formula	theory	remark	result
Fm$\bar{3}$m Au(111)/R$\bar{3}$m Ba$_3$P$_2$O$_8$(0001) interface	r²SCAN+rVV10 with HSE06 band edges	this method failed a lab check: a barrier's change between two metals on one substrate	φ$_{Bn}$ 5.83 eV; φ$_{Bp}$ 1.23 eV
Pnma LaYO$_3$(100) covered by I4$_1$/a BaMoO$_4$(001)	r²SCAN+rVV10	-	work of separation W$_{sep}$ 0.964 J/m²; shortest interatomic distance across the interface 2.39 Å; interface dipole (ID) 0.0150 eV
film of I$\bar{4}$2m Cu$_2$CdGeSe$_4$(001) on I4mm BaSrTi$_2$O$_6$(110) [perovskite (100)]	r²SCAN+rVV10 with HSE06 band edges	-	valence band offset ΔE$_v$ (positive if lower in the substrate) 1.89 eV; conduction band offset ΔE$_c$ (positive if lower in the substrate) -0.587 eV
film of Fd$\bar{3}$m La$_2$Zr$_2$O$_7$(110) on I4/mcm CsN$_3$(112)	r²SCAN+rVV10 with HSE06 band edges	-	valence band offset ΔE$_v$ (positive if lower in the substrate) -0.541 eV; conduction band offset ΔE$_c$ (positive if lower in the substrate) -0.397 eV